First-principles data

YBi7W2Te2O24 [P1]
functional: r2SCAN+U
net magnetization: 0.00 μB/atom

Ir<sub>2</sub>NiO<sub>6</sub> [P321]
functional: r²SCAN
net magnetization: 0.19 μB/atom

GeSi<sub>8</sub>C<sub>9</sub> [P31m]
functional: r2SCAN+rVV10
net magnetization: 0.00 μB/atom

Sn<sub>2</sub>Ge<sub>7</sub>Si<sub>2</sub> [P4<sub>2</sub>/ncm]
functional: HSEsol
net magnetization: 0.00 μB/atom

AlAuPt<sub>2</sub> [P4/mmm]
functional: r²SCAN
net magnetization: 0.00 μB/atom

VScO<sub>4</sub> [Pnma]
functional: r2SCAN+rVV10
net magnetization: 0.00 μB/atom

orthorhombic perovskite GaYO<sub>3</sub>
functional: HSE
net magnetization: 0.00 μB/atom

SnZn<sub>15</sub>Ge<sub>8</sub>Si<sub>8</sub>As<sub>32</sub> [P-4]
functional: r2SCANh
net magnetization: 0.00 μB/atom

AlGa<sub>2</sub>Ni<sub>5</sub> [Cmmm]
functional: r²SCAN
net magnetization: 0.00 μB/atom

GaMgSiN<sub>3</sub> [P2<sub>1</sub>]
functional: HSE
net magnetization: 0.00 μB/atom

Ni<sub>2</sub>Cs<sub>2</sub>C<sub>6</sub>O<sub>15</sub> [P-31c]
functional: r2SCAN+U
net magnetization: 0.00 μB/atom

1T-IrTe<sub>2</sub>
functional: r2SCAN+D4
net magnetization: 0.00 μB/atom

Zn<sub>12</sub>Mg<sub>4</sub>AcNaN<sub>12</sub> [R3]
functional: HSEsol
net magnetization: 0.00 μB/atom

V<sub>5</sub>Zn<sub>6</sub>Li<sub>5</sub>NaSbO<sub>24</sub> [P1]
functional: GGA-PBEsol
net magnetization: 0.00 μB/atom

MnBr<sub>3</sub> [Fddd]
functional: r2SCAN+rVV10
net magnetization: 0.00 μB/atom

Hf<sub>5</sub>Sc<sub>18</sub>LaN<sub>24</sub> [I4/mmm]
functional: GGA-PBEsol
net magnetization: 0.00 μB/atom

Re<sub>2</sub>MgN<sub>4</sub> [P-3m1]
functional: r²SCAN
net magnetization: 0.00 μB/atom

PbO [Pcca]
functional: r2SCAN+rVV10
net magnetization: 0.00 μB/atom

Hg<sub>3</sub>Ag<sub>2</sub>Pt<sub>2</sub> [I4/mmm]
functional: r²SCAN
net magnetization: 0.00 μB/atom

Bi<sub>7</sub>LaSe<sub>12</sub> [P2<sub>1</sub>/m]
functional: r2SCAN+rVV10
net magnetization: 0.00 μB/atom

Gd<sub>5</sub>Sr<sub>2</sub>As<sub>5</sub>O<sub>2</sub> [I4/mmm]
functional: r²SCAN
remark: the magnetic order is undecided
net magnetization: 0.00 μB/atom

Ta<sub>4</sub>Ag<sub>5</sub>O<sub>12</sub> [F-43m]
functional: r²SCAN
net magnetization: 0.00 μB/atom

ordered Sc<sub>1.5</sub>In<sub>0.5</sub>N [P6<sub>3</sub>/mmc]
functional: r2SCAN+rVV10
net magnetization: 0.00 μB/atom

Sn<sub>2</sub>CaTe<sub>3</sub> [Cmmm]
functional: r²SCAN
net magnetization: 0.00 μB/atom